| crystal | space group | functional | remark | result |
|---|---|---|---|---|
| VAu₃S₃Se | No. 160 | LDA+U | without LO-TO splitting | highest phonon wavenumber at q = 0 (without LO–TO splitting) 374 1/cm |
| Zr₆Zn₄InSn intermetallic | No. 139 | rev-vdW-DF2 | - | calculated electronic band gap 0.00 eV |